Computed values

Compound	Symmetry	System	Functional	Remark	Result
reaction SiH3CH3* → SiH2CH3* + H* on Ni/Si-terminated NiSi(111) precovered with 1.9 (Cp) per nm²	-	1.54 nm² cell	harmonic transition-state theory on RPBE//rev-vdW-DF2	-	log10 k_b (s⁻¹ per site, unit coverages) at 300 °C -0.3
interstitial Al atom in low-density a-SiO2	-	charge 0, mean over cells	r²SCAN+rVV10 on r²SCAN geometries	not checked against measurements; the glass is a bond-switching model; a saddle is unconfirmed	activation barrier for moving 10 Å from the ground-state site 1.95 eV
hydroxylated α-cristobalite SiO2(101) (single silanols, 4.9 OH/nm²)	-	band of the O-H stretch of OH bonded to Hf (the 3rd highest in wavenumber of 3 such; one mode per cell) at the reacting site before the step Hf-O-H* + ZnEt2 → Hf-O-ZnEt* + C2H6 (earlier: HfCl4 binds at O-H and loses Cl as HCl, then H2O replaces the grafted group's Cl with OH, releasing HCl (three times)), 1.6 nm² cell	PBEsol	not checked against measurements	infrared intensity per cell for polarization perpendicular to the surface 23 km/mol
amorphous In-Ga-Zn oxide (In:Ga:Zn = 2:3:1)	-	H atom (of a hydroxyl; nearest O at 0.988 and 1.89 Å; its O has Ga at 1.88 Å (which has 4 O), In at 2.15 Å (6 O)) at interstitial H (charge +1; as a hydroxyl; nearest metals Ga at 2.4 Å, In at 2.5 Å, Ga at 2.5 Å, Ga at 2.8 Å and Ga at 3.0 Å)	LAK on r²SCAN geometries	such values missed their lab check, which had only other elements; a learned potential made the glass; includes a lasting rearrangement of the glass	quadrupolar coupling C_Q(²H) 0.222 MHz; electric field gradient asymmetry parameter 0.06
amorphous InGaZnO4 surface carrying 6.9 × 10¹⁴ OH/cm²	-	band of the Ga-O stretch of O bonded to Ga and Si (mixed with the Si-O stretch of O bonded to Ga and Si; 2 modes per cell) at the reacting site after the step O-H* + O-SiH2(NHtBu)* → (O)2SiH2* + tBuNH2 (earlier: SiH2(NHtBu)2 binds at O-H and loses NHtBu as tBuNH2), 1.2 nm² cell	PBEsol	such values missed their lab check in r2SCAN+rVV10; one small patch, and a learned potential made the glass; the product may have lower forms	intensity-weighted average harmonic wavenumber 529 cm^-1
substrate-free Hf0.5Zr0.5O2 film with a thickness of 8 cation layers, cut parallel to the (101) plane of the polar Pca21 crystal	-	polar axis c, Hf and Zr in alternate planes, with 1 × (3 O replaced by 2 N) on each face per 37 Å² cell, faces named by its polarization as cut	HSE06 on r²SCAN+rVV10 geometries	not checked against measurements; the film left that phase as it relaxed, and what it became depends on the search; the k-mesh can miss a band edge	ionisation energy E_I on the P+ side 5.89 eV; ionization energy of the negative polar surface 5.82 eV; P+ surface electron affinity 1.21 eV; E_ea (negatively polarised face) 1.14 eV; computed band gap E_g (counting any surface states) 4.68 eV
Al(CH3)F2 on the Al-terminated (10-11) surface of Ni2Al3	-	-	rev-vdW-DF2	-	shortest adsorbate-surface Al-Al bond length 2.54 Å; d_min(F–Al), adsorbate F to surface Al 1.87 Å; aluminum–carbon bond length in the adsorbate 1.95 Å; carbon–hydrogen bond length in the adsorbate 1.10 Å; aluminum–fluorine bond length in the adsorbate 1.88 Å
TS2 of aqueous OH⁻/N(CH3)4⁺ etching of the Si-N bond in Si(NHSiH3)(OH)2-NHSiH3, a silicon nitride cluster	-	3 further explicit waters, etchant at 1 mol/L, its parts already together, associative path; at this point: H transfer	ωB97M-V/SMD//B3LYP-D4	-	bond order (Wiberg) of the Si–N linkage to the departing fragment 0.48; IAO atomic charge at the Si centre 1.78 e; IAO partial charge of the leaving nitrogen atom -1.03 e
(111)-oriented germanium in which every top surface atom carries one H atom	-	etch step (*Ge)SiCl3 + HF(g) → *GeH + SiCl3F(g) (HF breaking the last Si-Ge back bond), 1.25 nm² cell	r²SCAN+rVV10	not checked against measurements	adsorption energy E_ads before reaction (negative = exothermic) -0.22 eV; reaction energy from separated reactants to separated products -0.86 eV; energy change on forming the adsorbed products from the separated reactants -1.10 eV; desorption energy of the gas-phase product 0.24 eV
reactant complex of the gas-phase abstraction MoO2(acac)2 + OH → MoO2(CH3C(O)CHC(CH2)O)(acac) + H2O	-	doublet; acac: acetylacetonate	PBE0-D3(BJ)//ωB97X-D3(BJ)	not checked against measurements	enthalpy minus the summed enthalpies of the isolated reactants, all at 298 K -40.3 kJ mol⁻¹
hexagonal La2O3	-	Y_{La}–H_{i}, charge -1, Cs symmetry	RPBE at r²SCAN's lattice	-	H–O separation averaged over 6 neighbours of the defect's hydrogen atom (70-site supercell, single-k-point sampling) 2.572 Å
aqueous equilibrium [Ce(H2PO4)2(H2O)6]⁺ + H2PO4⁻ ⇌ [Ce(H2PO4)3(H2O)6]	-	ligand, in any protonation state: phosphate	ωB97M-V/SMD//B3LYP-D4 with no outer waters	this method missed its lab check; the method's mean absolute error on like measurements is 9.3 log units	log K for binding at 25 °C 3.9; standard reaction Gibbs energy at 25 °C -22.5 kJ mol⁻¹
HfO2	Pca21	C on O's site next to Si on Hf's site, charge +1, at a 4-fold site of O, C1 symmetry, local vibrational mode: the highest of 4, an asymmetric O-C-Si stretch	HSE06 at r²SCAN's lattice	its lab check passed, but had no case like this	harmonic frequency 1024 cm^-1
Cl/NH-terminated β-Si3N4(0001) (6.0 Cl/nm², 6.0 NH/nm²)	-	etch step (*N)SiCl3 + HF(g) → *NH + SiCl3F(g) (HF breaking the last Si-N back bond; once the site has reacted with 2 HCl), 1.50 nm² cell	r²SCAN+rVV10	includes the strain of a crowded layer; one edge is a state of the slab's back	highest occupied orbital energy of the initial slab on the absolute vacuum scale -6.51 eV; energy of the lowest unoccupied state of the initial slab, referenced to vacuum -1.89 eV; vacuum-aligned highest occupied level of the product slab, free of gaseous products -6.28 eV
the aqueous cleavage of the Si-N bond of Si(NH2)2-NH in the ring Si(NH2)2NH(SiH2NH)3 (a cluster model of silicon nitride) by HF2⁻	-	3 further explicit waters, etchant at 1 mol/L, an alternative to the lowest path found, associative path	PBE0-D3(BJ)/SMD//B3LYP-D4	this method missed its lab check; ωB97M-V's Si-N barriers are far below those from measured etch rates	Gibbs free energy barrier at 25 °C (largest rise from the reactants or any preceding minimum) 56.5 kJ mol⁻¹
protonolysis reaction SiI(OCH3)3(g) + HI(g) → SiI2(OCH3)2(g) + CH3OH(g)	-	-	ωB97X-D3(BJ)	-	r(Si–I) for the bond formed in the first product 2.42 Å; Mayer bond order between the newly bonded Si and I atoms in the first product 1.14; first product's Hirshfeld charge on silicon 0.38 e; length of the new hydrogen–oxygen bond in the second reaction product 0.96 Å; Mayer bond index for the H-O bond formed in the second product 0.98